Calculated properties

DFT (r2SCAN) run on Hf3Co2Au (P4/mmm, No. 123) finished: modulus of elasticity in shear = 58.7 GPa, Young's modulus of elasticity = 156 GPa, ν = 0.33, D_calc = 13.8 g/cm3, bulk modulus under hydrostatic loading = 151 GPa, A^U = 0.34
DFT (r2SCAN) run on Zr3Ga2 (P4/mbm, No. 127) finished: modulus of elasticity in shear = 71.3 GPa, Young's modulus of elasticity = 177 GPa, ν = 0.25, D_calc = 6.86 g/cm3, bulk modulus under hydrostatic loading = 116 GPa, A^U = 0.47
DFT (r2SCAN) run on Hf3NbFe4 (P4/mmm, No. 123) finished: modulus of elasticity in shear = 74.2 GPa, Young's modulus of elasticity = 193 GPa, ν = 0.30, D_calc = 11.6 g/cm3, bulk modulus under hydrostatic loading = 163 GPa, A^U = 0.48
DFT (r2SCAN) run on Ca5Si2Bi (I4/mcm, No. 140) finished: modulus of elasticity in shear = 32.8 GPa, Young's modulus of elasticity = 78.1 GPa, ν = 0.19, D_calc = 3.40 g/cm3, bulk modulus under hydrostatic loading = 41.6 GPa, A^U = 0.16
DFT (r2SCAN) run on Zr6AlTe2 (P-62m, No. 189) finished: modulus of elasticity in shear = 49.1 GPa, Young's modulus of elasticity = 129 GPa, ν = 0.31, D_calc = 6.92 g/cm3, bulk modulus under hydrostatic loading = 113 GPa, A^U = 0.14
DFT (r2SCAN) run on Sr5MgZn2 (I4/mcm, No. 140) finished: modulus of elasticity in shear = 6.1 GPa, Young's modulus of elasticity = 16.6 GPa, ν = 0.36, D_calc = 3.19 g/cm3, bulk modulus under hydrostatic loading = 18.9 GPa, A^U = 0.79
DFT (r2SCAN) run on EuV2O6 (C2/m, No. 12) finished: modulus of elasticity in shear = 30.0 GPa, Young's modulus of elasticity = 69.4 GPa, ν = 0.15, D_calc = 4.39 g/cm3, bulk modulus under hydrostatic loading = 21.4 GPa, A^U = 6.4
DFT (r2SCAN) run on Bi4F15 (R-3c, No. 167) finished: modulus of elasticity in shear = 23.4 GPa, Young's modulus of elasticity = 61.4 GPa, ν = 0.31, D_calc = 6.26 g/cm3, bulk modulus under hydrostatic loading = 52.5 GPa, A^U = 2.4
DFT (r2SCAN) run on NiIr6Ga5 (Immm) finished: modulus of elasticity in shear = 90.6 GPa, Young's modulus of elasticity = 242 GPa, ν = 0.34, D_calc = 15.9 g/cm3, bulk modulus under hydrostatic loading = 250 GPa, A^U = 0.23
DFT (r2SCAN) run on ZnGaAl4 (P21/m, No. 11) finished: modulus of elasticity in shear = 28.5 GPa, Young's modulus of elasticity = 77.0 GPa, ν = 0.35, D_calc = 4.23 g/cm3, bulk modulus under hydrostatic loading = 85.0 GPa, A^U = 0.09
r2SCAN+rVV10 run on C13H9N5O5Zn (C2/c, No. 15) finished: modulus of elasticity in shear = 12.8 GPa, Young's modulus of elasticity = 34.0 GPa, ν = 0.33, D_calc = 2.02 g/cm3, bulk modulus under hydrostatic loading = 23.4 GPa, A^U = 7.2
DFT (r2SCAN) run on La8Ag2Zn (C2/m, No. 12) finished: modulus of elasticity in shear = 13.5 GPa, Young's modulus of elasticity = 35.4 GPa, ν = 0.31, D_calc = 6.65 g/cm3, bulk modulus under hydrostatic loading = 31.5 GPa, A^U = 1.0